First-principles data

Formula	Space group	System	Method	K vacancy migration barrier from a machine-learned potential [eV]	Em(V_K) for 3D percolation (MLIP) [eV]
tetragonal KMnO4	I4_1/a	ion: K, by: vacancy	the learned potential PET-MAD (on structures that it relaxed and DFT didn't)	0.73	0.73